Computed values

At the PBE0-D3(BJ)//ωB97X-D3(BJ) level, the gas-phase dissociative ionization e⁻ + La(SiMe3)Cl2 → La(SiMe3)Cl + Cl⁺ + 2 e⁻ (remark: not checked against measurements) shows a thermochemical threshold at 0 K of 18.36 eV.
At the CCSD(T)//ωB97X-D3(BJ) level, the gas-phase dissociative electron attachment e⁻ + PMe2(OSiMe3) → PMe2⁻ + OSiMe3 (remark: not checked against measurements) shows a thermochemical threshold at 0 K of 3.74 eV.
At the B2GP-PLYP-D3(BJ)//ωB97X-D3(BJ) level, the gas-phase dissociative ionization e⁻ + MgCp(NHtBu) → MgCp⁺ + NHtBu + 2 e⁻ (remark: not checked against measurements) shows a thermochemical threshold at 0 K of 9.89 eV.
According to B2GP-PLYP-D3(BJ)//ωB97X-D3(BJ), the gas-phase dissociative ionization e⁻ + VEt3(OH) → VEt2(OH)⁺ (rearranged) + C2H5 + 2 e⁻ (remark: not checked against measurements; spin-contaminated) has a thermochemical threshold at 0 K of 8.60 eV.
At the CCSD(T)//ωB97X-D3(BJ) level, the gas-phase dissociative electron attachment e⁻ + AuMe3(PMe3) → AuMe2(PMe3)⁻ (as loosely held pieces) + CH3 (remark: not checked against measurements) shows a thermochemical threshold at 0 K of 0.40 eV.
At the CCSD(T)//ωB97X-D3(BJ) level, the gas-phase dissociative ionization e⁻ + ScPhCl2 → ScCl2 + Ph⁺ + 2 e⁻ (remark: not checked against measurements) shows a thermochemical threshold at 0 K of 12.13 eV.
According to PBE0-D3(BJ)//ωB97X-D3(BJ), the gas-phase dissociative ionization e⁻ + ZrCl3(SMe) → ZrCl3 + SMe⁺ (rearranged) + 2 e⁻ (remark: not checked against measurements) has a thermochemical threshold at 0 K of 11.54 eV.
According to CCSD(T)//ωB97X-D3(BJ), the gas-phase dissociative ionization e⁻ + ScEt2(OH) → ScEt(OH) + C2H5⁺ + 2 e⁻ (remark: not checked against measurements) has a thermochemical threshold at 0 K of 11.02 eV.
According to CCSD(T)//ωB97X-D3(BJ), the gas-phase dissociative ionization e⁻ + NiCl2(OMe2) → NiCl2 + Me2O⁺ + 2 e⁻ (remark: not checked against measurements) has a thermochemical threshold at 0 K of 10.92 eV.
At the ωB97M-V//ωB97X-D3(BJ) level, the gas-phase dissociative ionization e⁻ + ZrF2(NMe2) → ZrF2 + NMe2⁺ (rearranged) + 2 e⁻ (remark: not checked against measurements; a ground state's spin is unsure) shows a thermochemical threshold at 0 K of 9.87 eV.
At the PBE0-D3(BJ)//ωB97X-D3(BJ) level, gas-phase electron-impact dissociative ionization of NbCl5·THF to NbCl5⁺ + neutral THF, with 2 electrons outgoing (thf: tetrahydrofuran) (remark: not checked against measurements) shows a thermochemical threshold at 0 K of 10.96 eV.
According to CCSD(T)//ωB97X-D3(BJ), the gas-phase dissociative ionization e⁻ + MoCl4(OMe) → MoCl3(OMe)⁺ + Cl + 2 e⁻ (remark: not checked against measurements; some of this molecule's thresholds have a large triples correction) has a thermochemical threshold at 0 K of 10.42 eV.